Within r²SCAN, an O atom (bonded to 2 In and 1 Ga; to 2 In, 1 Ga and 1 Zn without the defect; 3.21 Å from the defect) at an O vacancy (charge +2; the missing O was bonded to 2 Ga and 1 Zn; nearest metals Ga at 2.2 Å, Zn at 2.5 Å, Ga at 2.9 Å, Ga at 3.0 Å and Ga at 3.2 Å) in amorphous indium gallium zinc oxide with an atomic ratio of In:Ga:Zn = 1:4:1 (remark: not checked against measurements; a learned potential made the glass; includes a lasting rearrangement of the glass; without the cell's charged background, about 0.2 eV higher per unit of positive charge; with the core hole its sign may differ) is found to have an initial-state O 1s core-level binding energy shift relative to the O average in the defect-free film of -0.49 eV and a ΔE_B(O 1s, initial state) with respect to the same site in the defect-free cell of -0.60 eV.
Within HSE06, the (Nb_Zr + V_O) complex in monoclinic zirconia [#14] (charge -2, spin 1/2, on the O site with 4 Zr at a mean 2.21 Å, about C1 symmetry, nucleus: O with 2 Zr at 1.99 to 2.08 Å and 1 Nb at 2.32 Å, 2.32 Å from the atom with the most spin) is found to have an oxygen-17 hyperfine interaction tensor eigenvalue closest to zero of -8.34 MHz, an intermediate-magnitude principal value of the ¹⁷O hyperfine tensor of -8.63 MHz, a principal component of A(¹⁷O) with the largest absolute value of -11.9 MHz and a core-polarisation term of the isotropic ¹⁷O HFCC of 0.42 MHz.
Within HSE06 on r²SCAN geometries, an O atom (bonded to 2 In and 2 Zn; 3.54 Å from the defect) at an O vacancy (charge +2; the missing O was bonded to 1 In, 1 Ga and 1 Zn; nearest metals In at 2.3 Å, Zn at 2.7 Å, Zn at 2.7 Å, Ga at 3.2 Å and Ga at 3.4 Å) in amorphous indium gallium zinc oxide with an atomic ratio of In:Ga:Zn = 4:2:3 (remark: such values missed their lab check; a learned potential made the glass; includes a lasting rearrangement of the glass) is found to have a ¹⁷O quadrupolar coupling constant C_Q of -3.75 MHz.
Within r²SCAN, Al/Ta-codoped ZrO2 in the antipolar Pbca phase, 6.25 cation% Al and 6.25 cation% Ta (clamped to the polar phase's (001) plane at -2% biaxial strain, in its own lowest orientation, one quasi-random Zr28Al2Ta2O64 cell) (remark: not checked against measurements) is found to have a pseudocubic lattice parameter, shortest axis of 4.930 Å, an intermediate pseudo-cubic cell parameter of 5.189 Å and a longest pseudocubic axis of 5.235 Å.
An O atom (bonded to 3 Ga; 3.22 Å from the defect) at interstitial H (charge -1; as a hydroxyl; nearest metals Ga at 2.4 Å, Ga at 2.5 Å, Ga at 2.6 Å, Ga at 2.6 Å and Ga at 2.9 Å) in glassy Ga2O3 was studied in r²SCAN (remark: such values missed their lab check; a learned potential made the glass; metals trap two of the electrons; includes a lasting rearrangement of the glass), where its ¹⁷O quadrupolar coupling constant C_Q equals 5.41 MHz and its EFG tensor asymmetry equals 0.31.
Si–C bond cleavage by aqueous HF2⁻ in the low-k organosilicate cluster model Si(OH)3-CH3 (2 further explicit waters, etchant at 1 mol/L, associative path) was studied in ωB97M-V/C-PCM//B3LYP-D4 (remark: this method missed its lab check; the change with temperature is unreliable), where its log10 of the reaction rate per bond in 1/s from the Eyring equation at 80 °C with 1 M etchant equals -11.5.
Ti substituting for Ni at the coincidence interface of Si-terminated NiSi2(111) with O-terminated α-quartz SiO2(0001) (most stable site, one solute atom per 0.88 nm², matched at 7:4 surface cells, rotated by 19.1°, SiO2 strained by 2.4% and 2.4%) was studied in r²SCAN (remark: an idealized interface, with no sites tried inside the SiO2; the partner has distorted; the two sides sheared, so it depends on the coverage), where its d_min(Ti-O) at the Ti solute equals 2.37 Å, its d_min(Ti-Si) at the Ti solute equals 2.45 Å, its d_min(Ti-Ni) at the Ti solute equals 2.70 Å, its net Bader charge of the Ti solute equals 1.37 e and its Voronoi polyhedral volume of the Ti solute atom equals 13.7 Å³.
Within HSE06, oxygen-vacancy–hydrogen complex near the interface of an amorphous HfO2 film on amorphous Al2O3 (5.0 Å into the amorphous Al2O3 from interface 1) (remark: one site in one model; the defect moves or rebonds away from this site; an unsure charge correction; a lower structure may be missing; the passivant doesn't stay bonded at the defect; not checked against measurements) is found to have a hydrogen binding energy (positive when bound, relative to the free atom) for a charge-conserving reaction at q = +2 of -0.72 eV.
Within DD-r²SCAN, an Au_Si center in zinc-blende Si0.5Ge0.5 [#216] (an ordered alloy, net spin 2 μB at charge +1 and 1 μB at charge 0) (remark: the spin is unsure; a lower electronic state was found; such barriers missed their lab check, and real ones can be far lower) is found to have a nonradiative electron capture barrier in the Marcus approximation, charge state +1 before capture of 1.62 eV and a Marcus hole-capture barrier, q = 0 of 0.02 eV.
Within r²SCAN ΔSCF on r²SCAN+rVV10 geometries, a surface O atom (bonded to H and Si, and to B of the adsorbate; 3.3 Å below the adsorbate-free surface's top heavy atom) beside intact adsorbed BH3 on α-cristobalite SiO2(101) surface with 2.4 OSi(CH3)3 and 2.4 OH groups per nm² (coverage 0.61 per nm²) (remark: its lab check passed, but had no case like this; one of several forms of this termination; at best metastable, as a reacted form is lower) is found to have an O 1s binding energy (referenced to the vacuum level of the adsorbate-free surface, calibrated to one measured line) of 539.27 eV, an E_B(O 1s) − E_B(substrate O 1s) of 2.00 eV, an O 1s CLS in the initial-state approximation, relative to the substrate peak of 1.72 eV and a final-state component of the O 1s CLS (referenced to the substrate line) of 0.28 eV.
a wurtzite-phase Al0.67Sc0.33N(0001) layer between two molybdenum (110) contacts held at the same potential (8 cation planes thick, ordered alloy with zigzag chains of the rarer cation, bcc Mo strained to fit the film, abrupt single-domain model, polarized from bottom to top, with one N vacancy in the layer of cation plane 5 from the bottom, one per 83 Å², neutral cell, planes counted from the interface that the polarization points away from) was studied in r²SCAN+rVV10 (remark: not checked against measurements), where its band shift due to the defect at cation plane 1, relative to E_F equals -0.04 eV, its band shift due to the defect at cation plane 2, relative to E_F equals -0.18 eV, its band shift due to the defect at cation plane 3, relative to E_F equals -0.30 eV, its band shift due to the defect at cation plane 4, relative to E_F equals -0.39 eV, its band shift due to the defect at cation plane 5, relative to E_F equals -0.57 eV and its band shift due to the defect at cation plane 6, relative to E_F equals -0.33 eV.
the gas-phase reaction SiH(CH3)3 + HBr → SiBr(CH3)3 + H2 was studied in CCSD(T)//ωB97X-D3(BJ) (remark: the same calculation in ωB97M-V missed its lab check on activation energies; its basis overbinds saddles with such heavy atoms, so the barrier is probably too low), where its enthalpy barrier at 298 K with respect to the free reactants on the singlet potential energy surface equals 125.3 kJ/mol.